Task: estimate the PET-OMAD-S (machine-learned potential) result for the (100) surface of CdHg2Zn2Se5 [Imm2] (8.3 Å film).
Answer: E_surf 0.27 J/m^2

Task: estimate the DFT-LDA result for RbInPo [Cmcm].
Answer: theoretical energy gap 0.00 eV

Q: What does r²SCAN give for the CsAuTe2Se (001) surface [C2/c] (d_slab = 11.4 Å)?
A: The E_surf is 0.12 J/m^2.

Task: estimate the r2SCAN+SOC result for Hf2ZrIrN [Cmcm].
Answer: D(E) averaged from about 0.4 eV below to about 0.4 eV above EF 0.451 states/eV per atom